Compound  Symmetry  Functional  K0 [GPa]
Cu₂Fe₃Ni₃  Cmmm  EAM (force field)  133
NiHf₂Si₂  P4/mbm  MACE-MPA-0 (machine-learned potential)  150
Au2SiTe4  I-42m  PET-OMat-S (machine-learned potential)  27
In₄Sc₄LuY₃O₂  Amm2  SevenNet-0 (machine-learned potential)  75
WNbB  Cmcm  PET-OMAD-S (machine-learned potential)  256
Ga2AlTe3  C2/m  SevenNet-l3i5+D3(BJ) (machine-learned potential)  22
MoNb  Fd3̄m  DFT (PBEsol)  234
Al₂K₂SeSTe₂  C2  DFT (r2SCAN)  26